Relaxed structures from a DFT study of interstitial H near the interface of Al2SiO5 on GaN(0001)

They can include metastable forms and reference structures, such as a clean host or a free molecule. Learned potentials proposed many of the starting structures, and made any amorphous part.

A periodic cell (Al30Ga75H5N75O76Si15, charge -1), relaxed in HSE06:
276
Lattice="11.4785 0 0 -0.4415 11.47 0 0.5053 -0.5656 23.5528" pbc="T T T"
N 0.5 1.683 0.035
N 1.001 10.144 0.045
N 3.607 0.904 0.085
N 8.088 5.56 0.089
N 10.286 7.857 0.077
N 7.244 8.622 0.078
N 9.396 10.885 0.091
Ga 8.463 0.729 0.504
Ga 5.392 1.487 0.539
Ga 3.655 7.539 0.537
Ga 2.293 2.242 0.622
Ga 10.71 3.002 0.637
Ga 7.604 3.736 0.568
Ga 4.536 4.514 0.556
Ga 1.476 5.282 0.553
Ga 9.896 6.012 0.612
Ga 6.707 6.835 0.629
Ga 5.851 9.847 0.574
Ga 2.824 10.554 0.595
Ga 0.589 8.343 0.656
Ga 8.95 9.095 0.731
Ga -0.309 11.407 0.702
N 8.482 0.694 2.493
N 5.414 1.446 2.519
N 7.623 3.749 2.538
N 1.452 5.297 2.546
N 3.631 7.569 2.54
N 5.856 9.887 2.545
N 2.31 2.212 2.582
N 10.706 2.982 2.59
N 4.529 4.505 2.551
N 9.842 6.047 2.575
N 6.741 6.816 2.593
N 0.572 8.34 2.594
N 2.767 10.619 2.566
N -0.33 11.391 2.628
N 8.96 9.11 2.65
Ga 6.729 0.19 3.182
Ga 3.647 0.937 3.181
Ga 0.556 1.714 3.227
Ga 8.931 2.473 3.174
Ga 5.849 3.238 3.157
Ga 2.768 4.007 3.173
Ga 11.171 4.773 3.185
Ga 8.065 5.533 3.183
Ga 4.959 6.292 3.16
Ga 1.896 7.059 3.211
Ga 10.287 7.823 3.227
Ga 7.168 8.601 3.204
Ga 4.088 9.346 3.178
Ga 1.014 10.123 3.229
Ga 9.368 10.91 3.219
N 6.733 0.188 5.146
N 8.937 2.47 5.135
N 5.847 3.24 5.126
N 2.755 3.997 5.145
N 11.158 4.767 5.146
N 8.061 5.532 5.146
N 4.958 6.298 5.13
N 4.082 9.359 5.147
N 3.639 0.94 5.151
N 0.553 1.704 5.184
N 1.879 7.068 5.168
N 10.278 7.836 5.179
N 7.167 8.602 5.162
N 0.997 10.129 5.182
N 9.377 10.9 5.171
Ga 11.585 -0.079 5.818
Ga 8.495 0.698 5.791
Ga 5.4 1.464 5.767
Ga 2.322 2.219 5.797
Ga 10.702 2.986 5.771
Ga 7.61 3.744 5.759
Ga 4.521 4.518 5.759
Ga 1.444 5.278 5.777
Ga 9.832 6.041 5.765
Ga 6.719 6.807 5.759
Ga 3.652 7.574 5.783
Ga 0.568 8.348 5.812
Ga 8.936 9.108 5.786
Ga 5.838 9.873 5.787
Ga 2.764 10.629 5.808
N 8.502 0.697 7.743
N 5.388 1.471 7.721
N 10.702 2.985 7.728
N 7.608 3.74 7.718
N 4.509 4.519 7.718
N 1.441 5.282 7.73
N 9.837 6.045 7.713
N 6.711 6.804 7.714
N 3.65 7.572 7.734
N 8.936 9.103 7.744
N 5.829 9.877 7.745
N 11.571 -0.086 7.789
N 2.311 2.212 7.772
N 0.574 8.366 7.771
N 2.753 10.626 7.778
Ga 6.721 0.206 8.337
Ga 11.158 4.767 8.342
Ga 8.057 5.54 8.3
Ga 10.28 7.831 8.348
Ga 7.159 8.587 8.349
Ga 3.648 0.933 8.398
Ga 0.529 1.706 8.379
Ga 8.943 2.483 8.368
Ga 5.829 3.256 8.353
Ga 2.757 4.013 8.376
Ga 4.949 6.29 8.387
Ga 1.894 7.065 8.373
Ga 4.071 9.336 8.418
Ga 9.352 10.877 8.416
Ga 0.995 10.147 8.457
N 8.074 5.552 10.229
N 6.713 0.237 10.263
N 0.506 1.701 10.346
N 8.952 2.5 10.333
N 5.818 3.275 10.303
N 2.738 4.013 10.347
N 11.167 4.761 10.295
N 4.939 6.269 10.348
N 1.895 7.061 10.307
N 10.31 7.819 10.288
N 7.141 8.574 10.289
N 3.646 0.929 10.369
N 4.064 9.309 10.376
N 9.303 10.868 10.398
N 0.979 10.183 10.473
Ga 9.832 6.046 10.839
Ga 5.411 1.479 10.936
Ga 2.29 2.212 10.87
Ga 7.599 3.799 10.858
Ga 1.429 5.309 10.943
Ga 6.719 6.784 10.88
Ga 0.584 8.333 10.928
Ga 5.844 9.891 10.879
Ga 11.482 -0.055 11.028
Ga 8.435 0.73 10.965
Ga 10.705 3.015 10.968
Ga 4.499 4.517 11.026
Ga 8.909 9.024 10.986
Ga 3.634 7.527 11.098
Ga 2.814 10.61 11.105
H 9.013 8.639 12.466
O 5.991 10.339 12.593
O 2.237 2.078 12.734
O 7.568 3.838 12.706
O 9.789 5.671 12.682
O 6.844 6.419 12.668
O 0.968 8.207 12.733
O 8.324 1.109 12.839
O 5.462 1.832 12.798
O 1.166 5.466 12.84
O 11.067 0.388 12.873
O 11.112 3.165 12.876
O 4.153 4.179 12.886
O 3.55 7.083 12.874
O 3.283 10.54 12.881
Al 0.611 1.771 13.499
Al 7.104 2.289 13.465
Al 11.13 4.839 13.484
Al 8.192 5.446 13.493
Al 3.866 2.241 13.575
Al 2.145 6.649 13.775
Al 9.494 0.199 13.868
O 8.14 10.102 13.968
Si 6.456 10.086 14.073
Si 0.558 8.825 14.168
Al 6.362 7.054 14.278
Si 4.274 4.772 14.424
O 10.496 8.912 14.427
Si 2.867 10.83 14.394
O 1.352 10.194 14.456
O 8.138 7.056 14.593
O 5.951 8.66 14.608
O 3.465 0.935 14.688
O 5.545 5.619 14.817
Al 8.845 8.653 14.82
O 8.741 4.514 14.876
O 1.14 7.529 15.049
O 6.487 -0.274 15.136
O 7.066 2.502 15.139
O 4.113 3.249 15.08
O 2.924 5.486 15.066
O 0.776 1.637 15.156
O 11.169 5.261 15.254
O 9.668 0.788 15.438
O 3.566 10.296 15.831
Si 9.749 4.769 16.034
Al 0.099 6.76 16.43
O 8.631 9.273 16.379
Al 1.095 0.898 16.618
Al 3.733 2.31 16.635
Al 5.208 11.062 16.644
Si 6.654 2.48 16.652
O 5.341 1.465 16.827
O 10.033 3.375 16.86
O 1.562 3.539 16.904
Al 2.662 4.955 16.911
O 0.8 10.633 16.909
Al 9.468 1.342 17.005
O 9.701 6.111 16.978
O 2.727 1.009 17.308
O 11.167 8.194 17.329
O 6.432 3.841 17.42
O 1.471 6.201 17.404
Al 2.674 10.647 17.394
O 7.781 1.633 17.555
O 3.891 3.828 17.614
Al 11.601 3.257 17.748
O 3.919 6.622 17.71
O 6.737 6.826 17.694
O 6.543 10.129 17.729
Si 8.154 9.704 17.802
O 11.273 1.401 17.887
Si 0.411 9.436 17.953
O 9.371 -0.277 18.208
Al 8.423 6.737 18.246
O 2.032 9.043 18.178
O 4.232 10.778 18.202
Si 5.356 6.89 18.508
Al 2.445 7.305 18.456
Al 5.266 3.961 18.8
O 8.471 8.461 18.791
O 11.251 4.125 19.19
Al 5.471 10.059 19.223
O 11.236 10.181 19.191
Al 10.746 0.135 19.254
O 8.806 5.348 19.331
O 5.028 8.301 19.289
Al 7.508 1.712 19.413
O 9.103 2.576 19.523
O 5.445 5.608 19.546
O 6.112 2.685 19.732
Si 9.718 4.116 19.732
O 7.102 0.029 19.933
H 3.883 3.737 20.054
O 2.062 6.934 20.059
O 10.7 0.902 20.89
O 5.356 10.024 21.098
O 1.459 2.576 21.24
O 1.743 -0.39 21.294
O 10.108 3.801 21.34
O 9.372 7.359 21.324
O 7.66 1.845 21.394
O 6.367 7.47 21.381
O 2.932 9.012 21.378
O 8.034 9.872 21.373
Al 9.435 2.119 21.54
Al 3.212 3.205 21.514
O 6.524 4.338 21.537
O 2.249 4.758 21.454
Al 5.668 5.839 21.481
O 11.663 6.006 21.46
Si 2.441 6.367 21.514
O 4.067 6.667 21.505
Al 4.629 8.426 21.535
O 0.244 8.638 21.467
Si 6.75 10.825 21.491
Si 6.19 2.756 21.582
Al 0.48 4.231 21.605
Al 0.88 1.018 21.725
O 4.668 2.139 21.654
Al 7.915 8.161 21.738
Si 1.529 9.584 21.823
Si 10.859 7.321 21.867
H 4.128 0.417 22.62
H 8.572 4.997 22.623
H 9.899 10.24 22.627
N 7.181 -0.35 23.282
N 9.486 1.928 23.443
N 2.324 6.559 23.38
N 6.369 2.666 23.499
N 3.268 3.418 23.523
N 11.706 4.172 23.539
N 5.497 5.728 23.548
N 4.64 8.74 23.507

A periodic cell (Al30Ga75H5N75O76Si15, charge -1), relaxed in HSE06:
276
Lattice="11.4785 0 0 -0.4415 11.47 0 0.5053 -0.5656 23.5528" pbc="T T T"
N 3.561 0.946 0.049
N 0.436 1.688 0.041
N 0.984 10.178 0.037
N 2.664 3.981 0.091
N 8.034 5.582 0.099
N 10.261 7.87 0.075
N 7.211 8.673 0.085
N 9.359 10.899 0.101
Ga 7.529 3.752 0.541
Ga 3.648 7.57 0.528
Ga 8.407 0.717 0.552
Ga 5.356 1.487 0.561
Ga 10.637 3.019 0.628
Ga 4.476 4.527 0.577
Ga 1.389 5.327 0.602
Ga 9.844 6.036 0.61
Ga 6.678 6.881 0.619
Ga 0.558 8.379 0.644
Ga 5.822 9.896 0.585
Ga 2.808 10.572 0.58
Ga 2.215 2.213 0.68
Ga 8.924 9.109 0.729
Ga -0.352 11.408 0.707
N 8.453 0.707 2.519
N 5.373 1.472 2.522
N 7.573 3.761 2.508
N 4.494 4.521 2.545
N 3.608 7.587 2.522
N 2.745 10.643 2.549
N 2.27 2.216 2.605
N 10.665 2.999 2.578
N 1.41 5.324 2.562
N 9.806 6.066 2.569
N 6.706 6.841 2.577
N 0.548 8.364 2.578
N 8.936 9.128 2.646
N 5.825 9.909 2.555
N -0.36 11.406 2.625
Ga 6.696 0.209 3.19
Ga 3.618 0.949 3.197
Ga 0.508 1.728 3.235
Ga 8.891 2.493 3.168
Ga 5.813 3.257 3.167
Ga 2.73 4.023 3.171
Ga 11.127 4.79 3.185
Ga 8.027 5.551 3.162
Ga 4.932 6.313 3.156
Ga 1.872 7.089 3.205
Ga 10.262 7.842 3.216
Ga 7.141 8.624 3.195
Ga 4.064 9.365 3.172
Ga 0.992 10.145 3.219
Ga 9.342 10.923 3.226
N 6.713 0.212 5.143
N 8.915 2.492 5.12
N 5.826 3.26 5.119
N 2.736 4.015 5.128
N 11.137 4.783 5.132
N 8.04 5.549 5.119
N 4.938 6.317 5.114
N 1.864 7.091 5.15
N 7.151 8.623 5.145
N 4.063 9.381 5.133
N 3.621 0.963 5.15
N 0.532 1.725 5.177
N 10.264 7.857 5.16
N 0.984 10.155 5.164
N 9.362 10.922 5.166
Ga 7.592 3.764 5.75
Ga 9.813 6.062 5.742
Ga 6.704 6.828 5.736
Ga 11.571 -0.057 5.813
Ga 8.48 0.72 5.785
Ga 5.383 1.485 5.769
Ga 2.302 2.242 5.796
Ga 10.681 3.004 5.764
Ga 4.499 4.537 5.751
Ga 1.426 5.298 5.759
Ga 3.636 7.597 5.77
Ga 0.554 8.373 5.79
Ga 8.921 9.129 5.771
Ga 5.823 9.893 5.773
Ga 2.749 10.651 5.801
N 8.502 0.719 7.731
N 5.386 1.493 7.713
N 10.697 3 7.707
N 7.605 3.757 7.697
N 4.498 4.535 7.699
N 1.436 5.302 7.699
N 9.834 6.067 7.679
N 6.709 6.828 7.678
N 3.645 7.599 7.712
N 0.575 8.398 7.734
N 8.931 9.129 7.718
N 5.83 9.899 7.722
N 11.572 -0.058 7.773
N 2.306 2.24 7.761
N 2.752 10.658 7.758
Ga 6.721 0.225 8.323
Ga 5.825 3.281 8.339
Ga 11.155 4.782 8.312
Ga 8.053 5.562 8.265
Ga 4.95 6.308 8.347
Ga 1.881 7.085 8.34
Ga 10.283 7.858 8.305
Ga 7.159 8.607 8.325
Ga 3.643 0.963 8.393
Ga 0.528 1.734 8.379
Ga 8.944 2.506 8.36
Ga 2.746 4.041 8.379
Ga 4.07 9.369 8.39
Ga 0.998 10.175 8.436
Ga 9.358 10.898 8.398
N 6.73 0.251 10.245
N 11.166 4.77 10.242
N 8.081 5.573 10.18
N 10.327 7.853 10.228
N 0.522 1.733 10.339
N 8.968 2.52 10.32
N 5.829 3.301 10.28
N 2.73 4.049 10.346
N 4.956 6.287 10.286
N 1.884 7.082 10.259
N 7.157 8.594 10.261
N 4.078 9.355 10.339
N 3.661 0.967 10.358
N 1 10.218 10.433
N 9.333 10.886 10.375
Ga 7.613 3.827 10.822
Ga 9.851 6.078 10.761
Ga 6.727 6.801 10.838
Ga 8.463 0.739 10.926
Ga 5.436 1.503 10.909
Ga 2.302 2.246 10.885
Ga 1.395 5.34 10.945
Ga 0.592 8.368 10.887
Ga 8.931 9.038 10.949
Ga 5.86 9.906 10.861
Ga 11.515 -0.025 11.012
Ga 10.724 3.046 10.985
Ga 4.504 4.55 11.005
Ga 3.643 7.559 10.986
Ga 2.825 10.644 11.087
H 9.09 8.651 12.421
O 9.805 5.764 12.571
O 6.863 6.399 12.612
O 6.063 10.308 12.58
O 7.633 3.839 12.677
O 3.598 7.121 12.729
O 1.028 8.339 12.672
O 8.401 1.059 12.805
O 5.554 1.818 12.775
O 2.293 2.067 12.751
O 4.237 4.14 12.842
O 1.04 5.558 12.8
O 11.147 0.39 12.867
O 11.165 3.19 12.878
O 3.308 10.639 12.864
Al 7.203 2.267 13.398
Al 8.26 5.454 13.411
Al 0.659 1.8 13.546
Al 3.954 2.295 13.523
Al 11.001 4.873 13.564
Al 2.217 6.642 13.635
Al 9.572 0.111 13.801
Si 6.545 10.02 14.049
O 8.228 10.006 13.952
Si 0.664 8.891 14.137
Al 6.386 7.011 14.227
Si 4.268 4.799 14.395
O 10.603 8.854 14.444
Si 2.923 10.889 14.39
O 8.171 6.977 14.539
O 1.395 10.29 14.482
O 9.247 4.511 14.598
O 5.997 8.615 14.584
O 3.642 0.991 14.716
O 2.898 5.495 14.787
O 5.58 5.597 14.792
Al 8.947 8.545 14.81
O 4.23 3.267 15.047
O 1.417 7.643 14.963
O 6.615 -0.343 15.132
O 7.321 2.499 15.069
O 0.889 1.674 15.205
O 9.775 0.625 15.391
O 11.288 5.449 15.374
O 3.627 10.285 15.793
Si 9.825 4.881 16.053
Al 0.623 6.753 16.299
Al 4.004 2.136 16.444
O 8.659 9.111 16.383
Si 6.89 2.391 16.561
Al 5.276 10.918 16.601
Al 1.243 1.184 16.788
O 5.592 1.376 16.762
O 10.027 3.515 16.883
Al 9.501 0.822 17.005
O 9.319 6.066 16.969
O 0.844 10.756 17.046
O 11.382 8.086 17.186
O 2.94 0.981 17.252
O 6.672 3.763 17.333
O 1.382 3.046 17.431
Al 2.713 10.628 17.369
O 7.962 1.544 17.522
O 1.598 5.96 17.517
O 4.037 3.566 17.629
O 6.524 9.942 17.681
O 6.644 6.782 17.802
Si 8.11 9.479 17.795
Al 2.463 4.373 17.918
O 3.955 6.791 17.857
Si 0.464 9.394 17.896
O 11.056 1.254 17.994
Al 11.254 3.096 17.995
O 2.074 8.998 18.16
O 4.279 10.728 18.166
O 8.898 10.935 18.227
Al 8.32 6.623 18.296
Al 2.429 7.238 18.535
Al 5.496 3.984 18.602
Si 5.321 6.927 18.665
O 8.427 8.325 18.852
O 11.179 9.963 19.175
Al 5.5 10.088 19.241
Al 10.687 -0.092 19.322
Al 7.458 1.645 19.294
O 11.087 4.058 19.414
H 2.649 4.485 19.458
O 8.657 5.335 19.496
O 5.093 8.342 19.514
O 5.393 5.509 19.593
O 7.087 -0.009 19.749
O 8.933 2.563 19.721
O 6.145 2.712 19.71
Si 9.539 4.117 19.933
O 1.988 6.98 20.167
O 10.619 0.812 20.902
O 5.339 10.206 21.155
O 1.679 -0.377 21.266
O 1.322 2.601 21.304
O 9.335 7.551 21.34
O 4.486 2.59 21.425
O 11.41 5.96 21.4
O 6.396 7.48 21.422
O 2.951 9.081 21.379
O 7.991 10.056 21.385
Si 7.17 -0.391 21.49
O 7.467 1.506 21.463
Si 6.112 2.83 21.544
O 9.933 3.743 21.508
O 6.677 4.343 21.528
O 2.183 4.803 21.532
Al 5.724 5.837 21.523
O 4.104 6.686 21.498
Al 4.668 8.506 21.491
O 0.273 8.616 21.491
Al 9.32 2.016 21.557
Al 0.326 4.259 21.591
Si 2.502 6.403 21.562
Al 0.783 0.998 21.739
Al 7.877 8.32 21.742
Al 2.943 3.248 21.789
Si 1.524 9.601 21.812
Si 10.807 7.348 21.858
H 4.05 0.391 22.583
H 8.525 5.011 22.635
H 9.84 10.273 22.637
N 7.14 -0.336 23.367
N 6.26 2.669 23.425
N 2.308 6.587 23.385
N 9.4 1.908 23.452
N 11.649 4.194 23.543
N 5.47 5.718 23.529
N 4.626 8.762 23.493

A periodic cell (Al30Ga75H4N75O76Si15), relaxed in r2SCAN:
275
Lattice="11.4785 0 0 -0.4415 11.47 0 0.5053 -0.5656 23.5528" pbc="T T T"
N 3.611 0.97 0.047
N 1.026 10.182 0.049
N 0.487 1.707 0.062
N 2.712 4.011 0.092
N 8.098 5.599 0.084
N 10.311 7.886 0.077
N 7.272 8.665 0.072
N 9.411 10.917 0.093
Ga 8.487 0.773 0.509
Ga 5.406 1.544 0.515
Ga 7.59 3.778 0.546
Ga 3.66 7.582 0.522
Ga 4.528 4.562 0.585
Ga 1.447 5.352 0.638
Ga 9.894 6.054 0.627
Ga 6.713 6.877 0.62
Ga 5.869 9.878 0.573
Ga 2.849 10.595 0.595
Ga 2.264 2.238 0.69
Ga 10.705 3.044 0.651
Ga 0.616 8.376 0.659
Ga 8.971 9.125 0.74
Ga -0.3 11.423 0.723
N 8.498 0.724 2.496
N 5.418 1.481 2.499
N 7.622 3.775 2.523
N 3.636 7.597 2.539
N 5.87 9.915 2.547
N 0.121 -0.057 2.646
N 2.313 2.227 2.622
N 10.711 3.013 2.603
N 4.53 4.532 2.565
N 1.449 5.332 2.595
N 9.847 6.074 2.587
N 6.745 6.845 2.59
N 0.586 8.367 2.6
N 2.78 10.652 2.567
N 8.975 9.135 2.659
Ga 6.739 0.22 3.176
Ga 3.665 0.958 3.202
Ga 8.932 2.503 3.181
Ga 5.855 3.265 3.167
Ga 2.772 4.031 3.199
Ga 11.165 4.801 3.221
Ga 8.065 5.56 3.186
Ga 4.966 6.325 3.169
Ga 1.909 7.098 3.24
Ga 10.3 7.849 3.243
Ga 7.18 8.626 3.211
Ga 4.101 9.371 3.181
Ga 1.029 10.148 3.243
Ga 9.376 10.932 3.235
Ga 0.551 1.734 3.256
N 6.744 0.206 5.145
N 8.945 2.487 5.144
N 5.856 3.256 5.134
N 4.966 6.317 5.139
N 3.652 0.954 5.17
N 0.559 1.718 5.21
N 2.762 4.013 5.166
N 11.164 4.784 5.175
N 8.07 5.548 5.152
N 1.889 7.088 5.193
N 10.291 7.853 5.195
N 7.18 8.618 5.172
N 4.093 9.374 5.155
N 1.01 10.143 5.199
N 9.389 10.913 5.187
Ga 11.596 -0.07 5.84
Ga 8.506 0.712 5.8
Ga 5.415 1.478 5.78
Ga 2.332 2.232 5.816
Ga 10.708 3 5.794
Ga 7.62 3.76 5.771
Ga 4.531 4.536 5.771
Ga 1.452 5.298 5.802
Ga 9.838 6.062 5.788
Ga 6.727 6.822 5.77
Ga 3.663 7.591 5.804
Ga 0.577 8.364 5.84
Ga 8.947 9.121 5.806
Ga 5.85 9.889 5.794
Ga 2.777 10.639 5.825
N 5.406 1.472 7.735
N 7.622 3.745 7.732
N 4.52 4.527 7.731
N 9.849 6.057 7.739
N 6.719 6.807 7.726
N 11.586 -0.088 7.816
N 8.521 0.697 7.756
N 2.324 2.216 7.796
N 10.714 2.989 7.753
N 1.452 5.294 7.757
N 3.658 7.578 7.758
N 0.585 8.37 7.8
N 8.95 9.104 7.77
N 5.842 9.882 7.756
N 2.766 10.624 7.8
Ga 6.742 0.207 8.35
Ga 8.067 5.547 8.316
Ga 3.665 0.931 8.406
Ga 0.54 1.706 8.396
Ga 8.952 2.482 8.382
Ga 5.838 3.262 8.357
Ga 2.769 4.024 8.391
Ga 11.169 4.773 8.363
Ga 4.959 6.296 8.405
Ga 1.905 7.074 8.412
Ga 10.296 7.839 8.39
Ga 7.168 8.587 8.363
Ga 4.088 9.338 8.441
Ga 9.366 10.875 8.439
Ga 1.011 10.142 8.486
N 8.085 5.55 10.247
N 6.747 0.228 10.28
N 5.825 3.268 10.308
N 11.179 4.756 10.318
N 10.331 7.822 10.343
N 7.149 8.563 10.302
N 3.668 0.914 10.385
N 0.519 1.689 10.376
N 8.963 2.484 10.353
N 2.752 4.016 10.366
N 4.945 6.266 10.369
N 1.906 7.063 10.355
N 4.083 9.301 10.406
N 9.327 10.851 10.435
N 1.002 10.164 10.517
Ga 5.439 1.468 10.922
Ga 2.315 2.208 10.852
Ga 7.607 3.792 10.852
Ga 9.843 6.042 10.863
Ga 6.725 6.777 10.903
Ga 5.864 9.883 10.899
Ga 11.51 -0.077 11.046
Ga 8.467 0.711 11
Ga 10.712 3.01 10.971
Ga 4.516 4.513 11.04
Ga 1.44 5.305 10.974
Ga 0.606 8.323 11.011
Ga 8.908 9.008 11.023
Ga 3.652 7.519 11.145
Ga 2.835 10.598 11.125
H 8.906 8.61 12.495
O 6.031 10.364 12.607
O 2.284 2.057 12.721
O 7.573 3.797 12.696
O 9.789 5.662 12.704
O 6.804 6.351 12.683
O 5.508 1.775 12.8
O 1.024 8.209 12.85
O 11.142 0.341 12.937
O 8.432 1.075 12.902
O 11.13 3.136 12.901
O 4.178 4.114 12.903
O 1.15 5.471 12.868
O 3.547 7.044 12.92
O 3.265 10.463 12.919
Al 0.666 1.766 13.447
Al 7.156 2.24 13.447
Al 3.931 2.241 13.528
Al 11.123 4.817 13.507
Al 8.182 5.403 13.493
Al 2.09 6.695 13.808
Al 9.574 0.116 13.92
Si 6.454 10.051 14.092
O 8.146 10.088 14.059
Al 6.31 6.972 14.301
Si 0.502 8.825 14.273
Si 4.179 4.734 14.447
O 10.42 8.912 14.354
Si 2.869 10.761 14.427
O 8.101 6.97 14.618
O 5.951 8.606 14.57
O 1.314 10.213 14.573
O 3.459 0.901 14.661
O 8.78 4.404 14.812
O 5.482 5.537 14.848
Al 8.799 8.576 14.857
O 1.013 1.615 15.135
O 7.132 2.349 15.121
O 3.854 3.207 15.098
O 2.857 5.494 15.08
O 6.499 -0.329 15.168
O 1.026 7.519 15.168
O 11.208 5.134 15.296
O 10.07 0.622 15.552
O 3.596 10.233 15.829
Al 2.679 1.963 16.012
Si 9.743 4.653 16.008
Al 0.45 0.37 16.293
O 8.579 9.114 16.451
Si 6.545 2.38 16.591
Al 11.533 6.623 16.551
Al 5.65 -0.384 16.678
O 11.318 10.18 16.674
O 5.301 1.375 16.828
O 10.067 3.227 16.776
O 1.7 3.307 16.863
Al 2.678 4.848 16.912
O 9.651 6.005 16.924
O 2.218 0.519 17.037
Al 9.426 1.318 17.053
O 6.453 3.849 17.194
O 1.514 6.075 17.403
Al 2.709 10.53 17.395
O 7.748 1.62 17.538
Al 11.657 3.057 17.676
O 6.744 6.869 17.739
O 3.98 7.01 17.694
O 11.108 7.821 17.764
O 6.513 10.131 17.768
O 11.194 1.286 17.862
O 3.858 4.189 17.932
Si 8.11 9.661 17.851
O 1.855 9.072 17.976
Si 0.16 9.3 17.963
O 9.321 -0.324 18.233
Al 8.453 6.755 18.247
O 4.186 10.774 18.252
Al 2.394 7.33 18.376
Al 5.438 4.151 18.585
Si 5.361 7.037 18.56
O 8.453 8.461 18.886
O 11.295 4.078 19.017
Al 10.718 0.08 19.272
O 8.863 5.35 19.299
Al 5.468 10.162 19.284
O 11.258 10.159 19.256
Al 7.501 1.794 19.384
O 9.141 2.579 19.461
O 5.126 8.406 19.463
Si 9.789 4.11 19.64
O 5.444 5.694 19.563
O 6.189 2.91 19.654
O 7.087 0.126 19.955
O 2.091 7.025 20.016
O 10.688 0.913 20.891
O 5.336 10.156 21.169
O 1.767 -0.329 21.31
O 1.424 2.618 21.323
O 10.193 3.827 21.256
O 2.342 4.781 21.317
O 9.409 7.367 21.322
O 7.66 1.993 21.35
O 4.621 2.64 21.44
O 6.397 7.542 21.43
O 2.954 9.081 21.359
O 8.046 9.935 21.354
Al 9.447 2.171 21.514
Si 6.246 2.985 21.508
O 6.724 4.52 21.528
Al 5.704 5.924 21.479
O 0.281 6.058 21.453
Si 2.457 6.416 21.46
O 4.082 6.731 21.504
Al 4.661 8.492 21.485
O 0.265 8.683 21.479
Si 6.765 10.891 21.513
Al 0.492 4.281 21.628
Al 7.961 8.212 21.716
Al 0.842 1.03 21.752
Al 3.066 3.256 21.79
Si 1.551 9.634 21.82
Si 10.896 7.355 21.867
H 4.076 0.403 22.578
H 8.56 5.051 22.616
H 9.921 10.272 22.627
N 7.211 -0.284 23.292
N 9.489 1.979 23.423
N 6.333 2.736 23.433
N 2.336 6.571 23.365
N 11.712 4.218 23.543
N 5.494 5.758 23.541
N 4.656 8.784 23.5
